Computed values

We ran r2SCAN+rVV10 on the band of the O-H stretch of weakly hydrogen-bonded OH bonded to Si (the 2nd highest in wavenumber of 3 such; 2 modes per cell) at the reacting site after the step O-H* + HfCp2Cl2 → O-Hf(C5H5)2Cl* + HCl on hydroxylated (101) face of α-cristobalite SiO2 with 4.9 OH nm⁻² present as single silanols (lateral cell size 1.6 nm²) (remark: not checked against measurements; the product may have lower forms) and found that its surface-normal component of the infrared intensity per cell is 19 km/mol.